[HSE06] diamond cubic Si (Fd-3m), Al on Si's site next to N on Si's site (remark: at or just beyond a band edge in HSE06): transition level ε(-1/-2) measured from the VBM = 1.19 eV, transition level ε(-1/-2) measured down from the CBM = -0.05 eV
[DD-RSH-CAM] Ba₂TiS₄ (P2₁/m), S vacancy, 4f site at (-0.01, 0.01, 0.72) (remark: further charges may be stable): transition level ε(+2/+1) measured from the VBM = 1.71 eV, transition level ε(+2/+1) measured down from the CBM = 2.29 eV, transition level ε(+1/0) measured from the VBM = 3.14 eV, donor ionization energy (+1/0) = 0.87 eV
[r2SCAN] monoclinic zirconia, pair made of Hf at the Zr position and interstitial O: transition level ε(+2/0) measured from the VBM = 0.25 eV, transition level ε(0/-2) measured from the VBM = 1.64 eV
[HSE06] CuAlTeS (Cc), Ni at the Cu position: transition level ε(+1/0) measured from the VBM = 0.30 eV, donor ionization energy (+1/0) = 2.18 eV, acceptor ionization energy (0/-1) = 2.26 eV, transition level ε(0/-1) measured down from the CBM = 0.22 eV